hydrolytic scission of the Si–N linkage of Si(NHSiH₃)₃-NH₂, a molecular model of silicon nitride, facilitated by F⁻ in aqueous medium, 3 further explicit waters, etchant at 1 mol/L, associative path
functional: PBE0-D3(BJ)/SMD//B3LYP-D4
remark: this method missed its lab check; ωB97M-V's Si-N barriers are far below those from measured etch rates
Gibbs free energy barrier at 25 °C (largest rise from the reactants or any preceding minimum): 99.6 kJ/mol
per-bond log10 TST rate (rate in s⁻¹) for 1 M etchant at T = 25 °C: -4.6

fluorinated anatase TiO2(001), with 4.7 terminal F per nm²
functional: r2SCAN+rVV10
remark: the real surface's reconstruction is left out; a thin slab's edges, which may be those of its other face
energy of the top of the valence band relative to the vacuum level: -8.92 eV
conduction band minimum relative to the vacuum level: -6.04 eV

one O atom filling a monovacancy 3.6 Å beneath the Cu(100) surface, O relaxes off the site
functional: r2SCAN+rVV10 on rescaled rev-vdW-DF2 geometries
remark: the same calculation in rev-vdW-DF2 missed its lab check on pure metals
ΔE for host + H₂O(g) → host with O replacing one Cu + H₂(g) + Cu(s): 2.73 eV
impurity segregation energy, E(this site) − E(same site type 5.4 Å deep): 0.06 eV

Sb (single atom) / free-standing pristine hexagonal SiO₂ bilayer
functional: HSE06+rVV10 on r2SCAN+rVV10 geometries
remark: the same calculation in r2SCAN+rVV10 missed its lab check
depth of the deepest binding site below the free-atom energy (positive if bound): 0.16 eV

*CHOH → *COH + *H on the Al/Ir-terminated IrAl(110) facet
functional: harmonic transition-state theory on optB88-vdW//rev-vdW-DF2
remark: the same calculation in rev-vdW-DF2 missed its lab check on barriers
log10 of the forward rate constant in s⁻¹ at 200 °C: 2.4
log10 of the forward rate constant in s⁻¹ at 300 °C: 4.2
log10 of the forward rate constant in s⁻¹ at 400 °C: 5.6
log10 of the reverse rate constant in s⁻¹ at 300 °C, per site at unit coverages: 1.4

the reaction HCN* → CN* + H* on Si-terminated PtSi(011) (axes b < a < c)
functional: harmonic transition-state theory on optB88-vdW//rev-vdW-DF2
remark: the same calculation in rev-vdW-DF2 missed its lab check on barriers; the saddle is mainly another motion than the bond's breaking
log10 of the forward rate constant in s⁻¹ at 200 °C: 6.1
log10 of the forward rate constant in s⁻¹ at 300 °C: 7.6
log10 of the forward rate constant in s⁻¹ at 400 °C: 8.6
log10 of the reverse rate constant in s⁻¹ at 300 °C, per site at unit coverages: 1.7
log10 of the fraction of gas-phase collisions with the surface that lead to reaction at 300 °C: -0.2

Mo(110) + 1.2 Cl/nm² (adsorbed on the bare surface), removal of one surface atom as Mo(g), 0.84 nm² cell
functional: rev-vdW-DF2//r2SCAN+rVV10
remark: not checked against measurements; an upper bound
ΔE_removal at the most favorable site found, with any ligands drawn from the surface: 7.94 eV

ditungsten nitride (W₂N) (I4₁/amd), Si randomly substituted for W, 3.1 per 100 lattice sites, or 5% of the W sites
functional: GGA-PBEsol
remark: many defects may have changed form on relaxing
d_min(Si–Si): 2.34 Å
d_min(Si–N): 1.75 Å
d_min(Si–W): 2.43 Å
d_min(N–N): 2.43 Å
d_min(N–W): 2.02 Å
d_min(W–W): 2.58 Å

clean GaAs(001) with the c(4×4)β reconstruction, neutral Ge atom on Ga's site, 1.28 nm² cell
functional: r2SCAN+rVV10
mean Ge–host bond distance with Ge in the 3rd atomic layer: 2.44 Å
mean length of the Ge atom's bonds to the host (in the fifth atomic layer): 2.46 Å
mean length of the Ge atom's bonds to the host (in the seventh atomic layer): 2.45 Å
mean length of the Ge atom's bonds to the host (in the ninth atomic layer): 2.48 Å

pristine tungsten (110) surface, one impact of a neutral 25 eV Cl atom, incident along the normal, aimed at a point 0.1 Å from the highest W atom, on a line that passes 0.10 Å from W at the top and 1.48 Å from W 2.1 Å below the top, slab at 0 K, at the moment of the greatest force on the projectile
functional: r2SCAN molecular dynamics
remark: one trajectory, not a mean
instantaneous force on the projectile: 103.2 eV/Å
projectile–nearest W distance: 1.42 Å
signed depth of the projectile from the uppermost host atom (positive downward): -1.39 Å
kinetic energy (KE) of the impinging particle: 0.85 eV

F interstitial at the Σ11 (113)/[11̄0] symmetric tilt GB in NiSi₂ (fluorite structure), most stable site, one solute atom per 0.72 nm²
functional: r²SCAN
r_min(F–Si) measured from the solute: 1.65 Å
Bader charge of the F solute: -0.93 e
Voronoi volume of the F solute: 15.0 Å³

wurtzite aluminium nitride (P6₃mc), Al-site P
functional: DD-RSH-CAM
distance between P and its nearest neighbor N in the -4 charge state: 1.88 Å
Δr(P) from the lattice site, q = -4: 0.82 Å

interstitial H2O (molecular or as 2 OH) in a-In-Ga-Zn-O with In:Ga:Zn = 4:1:1, mean over sites beside voids, Fermi level at the conduction band minimum, against water vapour
functional: HSE06 (relaxed in HSE06)
remark: a learned potential made the glass; not checked against measurements, and a related check on crystals missed; without dispersion
formation energy (charge 0, as two hydroxyls): -1.14 eV
formation energy (charge 0, as a whole molecule): -0.48 eV

dissociative electron ionisation of an isolated PdH₂ molecule giving neutral PdH, H⁺ and 2 outgoing electrons
functional: ωB97M-V//ωB97X-D3(BJ)
remark: not checked against measurements; a species has a lower, rearranged form
0 K thermochemical threshold energy: 14.53 eV

amorphous In-Ga-Zn oxide (In:Ga:Zn = 1:1:4), O atom (bonded to 1 Ga and 3 Zn; 2.67 Å from the defect) at an O vacancy (charge +2; the missing O was bonded to 1 In and 3 Zn; nearest metals Zn at 2.4 Å, Zn at 2.4 Å, Zn at 2.4 Å, In at 2.6 Å and Zn at 3.1 Å)
functional: r²SCAN
remark: such values missed their lab check; a learned potential made the glass; includes a lasting rearrangement of the glass
¹⁷O NMR quadrupolar coupling parameter C_Q: 1.59 MHz
η (EFG): 0.81

gaseous Ir(MeCp)(C2H4)2, name: bis(ethylene)(methylcyclopentadienyl)iridium
functional: ωB97X-D3(BJ)
zero-point energy: 6.089 eV

reaction of NbI₅ with HCl to form NbClI₄ and HI in the gas phase
functional: transition-state theory with Eckart tunneling on ωB97M-V//ωB97X-D3(BJ)
remark: this method missed its lab check on rates
log10 of the reaction efficiency k/k_coll at 100 °C in the high-pressure limit: -7.8
log10 of the reaction efficiency k/k_coll at 200 °C in the high-pressure limit: -7.0
log10 of the reaction efficiency k/k_coll at 300 °C in the high-pressure limit: -6.5
log10 of the reaction efficiency k/k_coll at 400 °C in the high-pressure limit: -6.1

the gas-phase reaction BiH2(SiMe3) → BiH + SiHMe3
functional: PBE0-D3(BJ)
remark: not checked against measurements; spin-orbit coupling is treated only roughly
reaction enthalpy change, ΔH_rxn (298 K): 52.0 kJ/mol
reaction entropy at 298 K and 1 bar: 122 J/(mol K)

gaseous Ge(OMe)⁻, triplet, anion of: methoxogermanium
functional: ωB97X-D3(BJ)
Ge–O interatomic distance: 1.887 Å

gaseous Ni(PF3)3, name: tris(trifluorophosphine)nickel
functional: ωB97X-D3(BJ)
zero-point energy: 0.867 eV

amorphous Si₃N₄, surface groups: 4.3 NH₂/nm² + 4.3 NH/nm², reaction N-H* + WCl5 → N-WCl4* + HCl, 1.16 nm² cell
functional: r2SCAN+rVV10
remark: this method missed its lab check on barriers; includes a surface proton's move; its edge-sharing tetrahedra may be unusually reactive; one patch of a glass that a learned potential made; other bonds change too; the slab has a lower form
ETS − EIS, with the adsorbed state as initial state (IS): 0.84 eV

gas-phase reaction Ni(CH2CHCH2)2 → Ni(CH2CHCH2) + CH2CHCH2
functional: CCSD(T)//PBE0-D3(BJ)
remark: not checked against measurements; a large T1 diagnostic; the program warned about an electronic state
molar enthalpy of reaction at 298 K: 378.8 kJ/mol

adsorbed SiBr₄ on clean RuAl(110), coverage 1.00 per nm², intact
functional: vdW-DF2
remark: at best metastable, as a reacted form is lower in r2SCAN+rVV10
shortest bond from adsorbate Br to surface Ru: 2.93 Å

WF(a) → W(a) + F(a) dissociation step on the Si-terminated (112) facet of tetragonal WSi₂
functional: rev-vdW-DF2
remark: this method missed its lab check
transition-state energy relative to the adsorbed reactant: 1.04 eV

the gas-phase dissociation Mo(iPr)Cl5⁻ → Mo(iPr)Cl4⁻ + Cl
functional: ωB97M-V//ωB97X-D3(BJ)
remark: not checked against measurements; far from the other functionals
0 K dissociation energy: 1.84 eV

CHCHCCCH adsorbed on Co/Si-terminated CoSi(100)
functional: optB88-vdW//rev-vdW-DF2
remark: the same calculation in rev-vdW-DF2 missed its lab check
formation energy referenced to gas-phase CH₄ and H₂: 6.37 eV

single W adatom on a (1×1) W monolayer on Ta(110)
functional: r2SCAN+rVV10
remark: the added element's arrangement is assumed
shortest interatomic distance to W at the equilibrium adsorption site (lowest in energy): 2.45 Å
vertical adatom height in the most favourable adsorption site, referenced to the clean surface's outermost atom: 1.35 Å
Bader charge at the most stable site: -0.36 e
absolute Hirshfeld spin moment of the adatom at its most stable site: 0.00 μB

TaMo₂B₂ (P4/mbm), r2SCAN structure
functional: HSE
ρλ along the a axis at constant λ: 10.8 ×10⁻¹⁶ Ω m²
ρ₀λ product along c (constant mean free path approximation): 10.3 ×10⁻¹⁶ Ω m²
ratio λ/⟨σ⟩ of mean free path to direction-averaged conductivity (constant λ): 10.6 ×10⁻¹⁶ Ω m²

bond scission of adsorbed Nb(CH₃)₃Cl that gives Nb(CH₃)₂Cl* and CH₃* on the Si-terminated (101̄2) surface of NbSi₂
functional: RPBE//rev-vdW-DF2
remark: this method puts whole depositions too far uphill; the surface itself rearranges
reaction energy E_rxn, non-interacting separate adsorbates: -1.39 eV

reaction RuCp2(g) + 20 O3(g) → Ru(s) + 10 CO2(g) + 5 H2(g) + 20 O2(g)
functional: rev-vdW-DF2
remark: this method missed its lab check, putting depositions too far uphill
ΔEel for the reaction: -66.89 eV
ΔG_rxn (200 °C, each gas at 1 bar): -76.56 eV
ΔG_rxn (300 °C, each gas at 1 bar): -78.49 eV
ΔG_rxn (400 °C, each gas at 1 bar): -80.38 eV

dititanium nitride (Ti₂N) (P4₂/mnm), vacancy-mediated migration of Ru, on Ti's site, paired with a vacancy of Ti
functional: PBEsol on r2SCAN geometries
remark: not checked against measurements
binding energy of the solute–vacancy pair (positive values mean binding): 0.46 eV

hafnium zirconate (HfZrO₄) (P1̄), Zr-site Ti, an ordered alloy
functional: r2SCAN with HSE06 band edges
remark: less sure for a partly filled d or f shell; the host's gap may be too narrow; this method missed its lab check
E(0/-) - E_VBM: 3.99 eV
E_CBM - E(0/-): 1.39 eV
E(-/2-) - E_VBM: 5.00 eV
E_CBM - E(-/2-): 0.37 eV